First-principles data

Compound, Space group, Case, Theory, Result
wurtzite GaN, -, "nearest-neighbor Cd_{Ga}–Mg_{Ga} pair, charge 0, spin 1, about Cs symmetry, nucleus: N with 2 Ga at 1.92 Å, 1 Mg at 2.06 Å and 1 Cd at 2.21 Å, with the most spin", HSE06, ¹⁴N isotropic hyperfine coupling constant 9.28 MHz; axial part b of the ¹⁴N hyperfine interaction (A∥ = a_iso + 2b) 14.2 MHz; ¹⁴N quadrupole coupling constant e²qQ/h 4.70 MHz; η 0.36; Voronoi spin population of the atom 0.655 electrons; s-orbital spin population in the atom's PAW sphere 0.015 electrons
wurtzite AlN, P63mc, "Os on Al's site, charge -1, spin 1, about C3v symmetry, nucleus: N with 4 Al at 1.88 to 1.90 Å, 3.61 Å from the atom with the most spin, mean of 3 alike", HSE06, ¹⁴N isotropic hyperfine coupling constant 1.15 MHz; axial part b of the ¹⁴N hyperfine interaction (A∥ = a_iso + 2b) 0.23 MHz; ¹⁴N quadrupole coupling constant e²qQ/h -0.11 MHz; η 0.08; Voronoi spin population of the atom 0.011 electrons; s-orbital spin population in the atom's PAW sphere 0.001 electrons
h-BN, -, "nearest-neighbor B_{N}–B_{N} pair, at the measured lattice, charge -1, spin 1/2, about Cs symmetry, nucleus: N with 3 B at 1.44 to 1.45 Å, 3.61 Å from the atom with the most spin, mean of 2 alike", PBEsol on HSE06 geometries, ¹⁴N isotropic hyperfine coupling constant 1.16 MHz; axial part b of the ¹⁴N hyperfine interaction (A∥ = a_iso + 2b) 0.42 MHz; ¹⁴N quadrupole coupling constant e²qQ/h 0.11 MHz; Voronoi spin population of the atom 0.009 electrons
α-Al2O3, R-3c, "N on O's site next to Y on Al's site, charge 0, spin 1/2, about C1 symmetry, nucleus: N with 3 Al at 1.88 to 1.99 Å and 1 Y at 2.31 Å, part of the defect and with the most spin", HSE06, ¹⁴N isotropic hyperfine coupling constant 21.5 MHz; axial part b of the ¹⁴N hyperfine interaction (A∥ = a_iso + 2b) 38.7 MHz; ¹⁴N quadrupole coupling constant e²qQ/h 6.09 MHz; η 0.17; Voronoi spin population of the atom 0.839 electrons; s-orbital spin population in the atom's PAW sphere 0.018 electrons